With transition-state theory on rev-vdW-DF2//r2SCAN+rVV10 (no better than guessing on published processes), we obtain for the initial uptake of tetrakis(dimethylamido)titanium after the inhibitor acetylacetone (enol) (100 Pa; a layer with a one-molecule gap in each cell wherever it stays) on clean Ru(0001) vs. amorphous SiO2 with 4.1 OH/nm² (p_precursor = 10 Pa) (remark: this method missed its lab check on sticking probabilities; first steps on ideal surfaces, not a film's selectivity; one patch of a glass that a learned potential made; the slab has a lower form; this approach missed its lab check on selectivity; uptake on Ru(0001) may be too high; uptake on SiO2 may be too high) a base-10 logarithm of the uptake rate on Ru(0001) relative to SiO2 at 150 °C of -0.8, a base-10 logarithm of the uptake rate on Ru(0001) relative to SiO2 at 250 °C of -2.3 and a base-10 logarithm of the uptake rate on Ru(0001) relative to SiO2 at 350 °C of -2.1.